Computed values

interstitial W in amorphous Ni<sub>50</sub>Ta<sub>50</sub>, seeded in the largest open-volume sites and relaxed, site-averaged by DFT-r2SCAN (remark: a learned potential made the glass) => net atomic charge of W at its resting site from Bader analysis -0.34 e, V<sub>Bader</sub>(W) at the energy minimum 18.0 Å³, μ(W) at the equilibrium site 0.0 Bohr magnetons, nearest-neighbour distance from W at its equilibrium position 2.49 Å
hexagonal LaCu<sub>2</sub> (P6/mmm, No. 191) by r2SCAN + SOC + Boltzmann transport (remark: the same calculation in r2SCAN missed its lab check) => ρ<sub>ph</sub> along the a axis at 373 K 21.3 μΩ-cm, ρ<sub>ph</sub> along the c axis at 373 K 35.6 μΩ-cm, orientationally averaged phonon-limited resistivity at 373 K 24.6 μΩ-cm
gas-phase dissociative electron attachment e⁻ + Hdmae → dmae⁻ + H, parent molecule: 2-dimethylaminoethanol, dmae: 2-dimethylaminoethoxyl radical by CCSD(T)//ωB97X-D3(BJ) (remark: not checked against measurements) => thermochemical threshold E<sub>th</sub>(0 K) 2.66 eV
gaseous CMe2, name: dimethylcarbon by ωB97M-V//ωB97X-D3(BJ) (remark: not checked against measurements) => vertical detachment energy (VDE) of the anion 0.34 eV
amorphous In-Ga mixed oxide with a molar In-to-Ga ratio of 3:1, In atom (with a share of the trapped electrons; neighbours O at 2.11, 2.11, 2.26 and 2.42 Å; nearest metal Ga at 2.74 Å; 1.66 Å from the defect) at an O vacancy holding one H (charge -1; as H on metal; the missing O was bonded to 3 In and 1 Ga; nearest metals Ga at 1.3 Å, In at 1.7 Å, In at 2.6 Å, In at 2.6 Å and In at 3.7 Å) by DFT-r2SCAN (remark: not checked against measurements; a learned potential made the glass; metals trap two of the electrons, and in HSE06 such forms are almost never as stable as charge +1; without the cell's charged background, about 0.2 eV higher per unit of positive charge; with the core hole its sign may differ) => In 1s BE shift (initial state only) vs. mean In BE of the defect-free film -0.03 eV, initial-state In 1s core-level binding energy shift relative to the same atom in the defect-free structure 0.28 eV
an isolated pair of neutral V and Cd atoms, lowest electronic state found, positive if the Cd end is positive by scalar-relativistic r2SCAN => μ at 1.2 Å separation -4.73 D, μ at 1.3 Å separation -2.05 D, μ at 1.4 Å separation -1.85 D, μ at 1.5 Å separation -1.77 D, μ at 1.6 Å separation -1.69 D, μ at 1.8 Å separation -1.29 D
the reaction cyclo[C(CF3)CHC(CF3)OSiO]* → SiOC(CF3)(CHC(CF3)(O))* on Ir(211) by RPBE//rev-vdW-DF2 (remark: not checked against measurements) => reaction energy for separately adsorbed reactants and products 0.08 eV
amorphous 2:2:1 indium-gallium-zinc oxide, Zn atom (with a share of the trapped electrons; neighbours O at 2.03, 2.10 and 2.18 Å; nearest metal Ga at 2.50 Å; 4.5 Å from the defect) at interstitial H (charge -1; as a hydroxyl; nearest metals Zn at 2.5 Å, In at 2.7 Å, In at 2.8 Å, Ga at 2.9 Å and Zn at 2.9 Å) by LAK on r2SCAN geometries (remark: such values missed their lab check; a learned potential made the glass; it may ionize in a larger cell; metals trap two of the electrons, and in HSE06 such forms are almost never as stable as charge +1; includes a lasting rearrangement of the glass) => QCC C_Q for Zn-67 17.0 MHz, η<sub>Q</sub> 0.54
GaEt3 adsorbed on α-quartz SiO2(0001) with 9.7 geminal silanols per nm², molecular adsorption, coverage 0.70 nm⁻² by r2SCAN+rVV10 => total Bader charge summed over the adsorbate atoms, net of nuclear charge -0.01 e, change in vacuum level on adsorption 0.05 eV
an adlayer of CH2CHCH2 on Mo(321), 1.11 nm² cell by r2SCAN+rVV10//rev-vdW-DF2 => adlayer formation energy per adsorbate at 0.9/nm², with gaseous CH<sub>4</sub> and H<sub>2</sub> as reference states 1.12 eV, adlayer formation energy per adsorbate at 1.8/nm², with gaseous CH<sub>4</sub> and H<sub>2</sub> as reference states 1.11 eV, adlayer formation energy per adsorbate at 2.7/nm², with gaseous CH<sub>4</sub> and H<sub>2</sub> as reference states 1.19 eV, adlayer formation energy per adsorbate at 3.6/nm², with gaseous CH<sub>4</sub> and H<sub>2</sub> as reference states 1.33 eV, adlayer formation energy per adsorbate at 4.5/nm², with gaseous CH<sub>4</sub> and H<sub>2</sub> as reference states 1.80 eV, adlayer formation energy per adsorbate at 5.4/nm², with gaseous CH<sub>4</sub> and H<sub>2</sub> as reference states 2.15 eV
Si–H bond cleavage in Si(SiH<sub>3</sub>)<sub>3</sub>-H (Si cluster model) by H2O in aqueous solution, associative mechanism, in pure water, 3 extra water molecules treated explicitly by B3LYP-D4/C-PCM (remark: this method missed its lab check) => Gibbs free energy rise ΔG (25 °C, between the two barrier-defining points of ωB97M-V) 155.7 kJ/mol
C54 TiSi2 (Fddd), P on Si's site by DFT-PBEsol (remark: not checked against measurements) => lowest eigenvalue of the elastic dipole tensor (positive for lattice expansion) -3.1 eV, median of the three elastic dipole tensor eigenvalues (positive when the crystal tends to expand) -1.3 eV, elastic dipole tensor, max. principal value (> 0 for expansion) -1.2 eV
clean (-111) face of HfO<sub>2</sub> in the monoclinic phase, F atom (in F5W; bonded to W; F-W 1.86 Å; one of 2 alike) of reacted WF6 (split into F5W (on Hf and O) and F (on Hf)), θ = 0.76 nm⁻² by r2SCAN on r2SCAN+rVV10 geometries (remark: other products may be lower) => ground-state partial charge on F from Bader analysis -0.58 e, Bader charge on F in the core-hole state, including the charge of the hole 0.06 e, gain in QTAIM electron population of the adsorbate due to the core hole (exaggerates the charge transfer) 0.34
rhombohedral CaSi<sub>2</sub> (R-3m, No. 166), off-center substitutional N at the Si site, 6c Si position, closest atom Si at 2.38 Å by DFT-PBEsol (remark: not checked against measurements) => E<sub>f</sub> − E<sub>f</sub>,min for N sites, Ca-rich limit bounded by zero native defect formation energy 0.13 eV, E<sub>f</sub> − E<sub>f</sub>,min for N sites, Si-rich limit bounded by zero native defect formation energy 1.53 eV, E<sub>f</sub> − E<sub>f</sub>,min for N sites at mid-range chemical potentials 0.83 eV
isolated neutral Cr–Ga atom pair, energies in the center-of-mass system, collision at zero impact parameter, lowest state found by scalar-relativistic CCSD(T) (remark: not checked against measurements) => apsis of the collision at 1 eV 1.948 Å, apsis of the collision at 3 eV 1.782 Å, apsis of the collision at 10 eV 1.523 Å, apsis of the collision at 100 eV 0.992 Å, apsis of the collision at 300 eV 0.750 Å, apsis of the collision at 1000 eV 0.530 Å
a-TiO<sub>2</sub> with an OH site density of 4.1 sites/nm², methoxo(methyl)bis(methylcyclopentadienyl)hafnium adsorbed, 1.46 nm² of surface per supercell by r2SCAN+rVV10 (remark: one patch of a glass that a learned potential made) => change in the surface-normal dipole moment per cell on adsorption, positive if its positive end is on the vacuum side 0.44 e Å, ΔZPE for adsorption 0.14 eV, entropy change upon adsorption within the harmonic approximation, T = 250 °C, p = 1 bar -268 J/(mol K)
cubic RuAl (Pm-3m, No. 221), [100] tensile deformation with full transverse and shear relaxation by RPBE => true tensile stress σ at ε = 1% 2.03 GPa, true tensile stress σ at ε = 2.5% 4.90 GPa, true tensile stress σ at ε = 5% 9.25 GPa, true tensile stress σ at ε = 7.5% 13.1 GPa, true tensile stress σ at ε = 10% 16.4 GPa, true tensile stress σ at ε = 12.5% 19.2 GPa
gas-phase dissociation SiH(NEt2)⁺ → SiH⁺ + NEt2 by ωB97M-V//ωB97X-D3(BJ) (remark: not checked against measurements) => energy of dissociation at 0 K 3.92 eV
amorphous InGaZnO4 of low density (5.53 g/cm³), In atom (bonded to 6 O; 3.80 Å from the defect) at an O vacancy (charge 0; the missing O was bonded to 3 In; nearest metals In at 1.8 Å, In at 2.3 Å, In at 2.3 Å, Ga at 3.6 Å and Zn at 3.6 Å) by DFT-r2SCAN (remark: such values missed their lab check, which had only other elements; a learned potential made the glass) => quadrupole coupling constant C_Q of ¹¹⁵In -190 MHz, η<sub>Q</sub> 0.54
Si-substituted rutile TiO<sub>2</sub> (1 Si_Ti per 8-f.u. cell), coherent (001) film at -2% biaxial strain, one C2/m domain, ideal rutile axes chosen so that a ≤ b, 0 K, strain held constant by DFT-PBEsol (remark: the same calculation in r2SCAN+rVV10 missed its lab check; undoped rutile TiO2 comes out much too soft) => minimum principal static relative permittivity 78.0, intermediate principal static dielectric constant 89.9, static relative permittivity ε<sub>r</sub> (maximum principal value) 123
gas-phase ion-pair formation e⁻ + EtNH2 → NH2CH2CH2⁺ (rearranged) + H⁻ + e⁻, parent molecule: ethylamine by PBE0-D3(BJ)//ωB97X-D3(BJ) (remark: not checked against measurements) => thermochemical threshold E<sub>th</sub>(0 K) 8.85 eV
Ir(CH<sub>2</sub>CHCH<sub>2</sub>)<sub>2</sub>* decomposition to Ir(CH<sub>2</sub>CHCH<sub>2</sub>)* + CH<sub>2</sub>CHCH<sub>2</sub>* on an Si-terminated IrSi(011) slab with axes labelled so that b < a < c by harmonic transition-state theory on RPBE//rev-vdW-DF2 (remark: the barrier may be too low, as DFT didn't follow the whole path) => log10 of the forward rate constant in s⁻¹ at 200 °C 11.2, log10 of the forward rate constant in s⁻¹ at 300 °C 11.8, log10 of the forward rate constant in s⁻¹ at 400 °C 12.1, 300 °C reverse rate constant per site at unit coverages, log10(k/s⁻¹) 3.7
amorphous silicon oxyfluoride (SiOF) whose F atomic fraction is 7% (represented by Si<sub>36</sub>F<sub>8</sub>O<sub>68</sub>), reaction Si-O + HF → Si-F + H-O of one molecule with one Si-O bond, at one 1.62 Å bond picked for a low transition state, with the attacked Si bonded to 1 F and 3 O, and the leaving O to 2 Si at an angle of 122° to the bond, at the transition state by r2SCAN+rVV10 (remark: the glass is a bond-switching model; the attacked bond doesn't fully break) => net charge on the attacked Si by Bader partitioning 3.28 e, partial charge (Bader) on the leaving O -1.56 e, Bader charge q of the F from the incoming molecule -0.79 e, AIM charge on the hydrogen atom being transferred 0.69 e
interstitial O at the coincidence interface of tetragonal MoSi2(110) with Ti(0001), one solute atom per 0.71 nm², matched at 4:9 surface cells, rotated by 0.1°, Ti strained by 2.8% and 2.5% by DFT-r2SCAN (remark: not checked against measurements; an idealized interface, with no sites tried inside the Ti) => lowest segregation energy relative to an interstitial site in bulk MoSi<sub>2</sub> (negative = favored) -6.00 eV